First-principles data

TlAg2Zn2(AsO4)3 (C2/c), (010) surface
functional: r2SCAN
surface energy: 0.55 J/m2

Ga2Si2O7 (C2/m)
functional: DD-r2SCANH with spin-orbit coupling
calculated band gap: 7.52 eV

double perovskite Sr2ScNbO6 (P21/c)
functional: a search for hops corrected in HSE06 (with a learned potential, which alone relaxed some or all structures)
migration barrier for interstitial H in all three directions, by HSE06: 0.43 eV

L10 FePt (P4/mmm)
functional: r2SCAN
elongation of the equilibrium shape: 1.02
flatness of the equilibrium shape: 1
mean surface energy of the equilibrium shape: 1.96 J/m²
formation energy of a 5 nm particle: -0.118 eV per atom
sphericity of the equilibrium shape: 0.92

half-Heusler ScPtSb
functional: the study of doping limits (r2SCAN, against HSE06's band edges)
p-type doping limit above the valence-band top: -1.30 eV
n-type doping limit below the conduction-band bottom: -0.15 eV

Na5Au3Hf4O12 (Cmcm)
functional: r2SCAN
net moment: 0.00 μB/atom

K2PdAs2S5 (Cmcm)
functional: HSE06
calculated least direct gap: 2.35 eV

Pm32PN31 (Cm)
functional: r2SCAN
volume: 16.8 Å³/atom

Tl2CaS4 (R-3m)
functional: HSE06+D3
energy of formation: -0.79 eV/atom

stannite Cu2CdSiTe4, interstitial H
functional: the study of a defect (r2SCAN, against HSE06's band edges)
defect's formation energy in mid-gap, under the growth that favours it: 1.65 eV

Hg2Zn3GeP2Se4 (P-4m2)
functional: r2SCAN
bulk modulus: 64 GPa

Sr16W7PoO40 (P1)
functional: r2SCANh
net moment: 0.00 μB/atom

RbHfAsSe (R3m)
functional: r2SCAN
volume: 27.2 Å³/atom

titanium dioxide (TiO2) (Pbcn)
functional: r2SCAN
density: 4.30 g/cm³
energy above competing phases: 53 meV/atom
cohesive energy: 6.73 eV/atom
experiment: TiO2 (phase not stated): cohesive energy 6.45 eV per atom (heats of formation); TiO2 (rutile, P42/mnm): density 4.25 g/cm³

Sr3CaHfO6 (R-3c), (10-11) surface
functional: r2SCAN
surface energy: 1.13 J/m2

La2Au2Ti3O10(201) surface (Cmce)
functional: r2SCAN
surface energy: 1.12 J/m2